When HfTiV2O8 in C222, orthorhombic is calculated with GGA-PBEsol, the volume is 11.6 Å³ per atom.